compound	symmetry	case	theory	substitution energy [eV]
ZnCuBaAs2	I-4m2, No. 119	Sr dopant on a Ba site, 1/5 substitution	DFT-PBE	0.24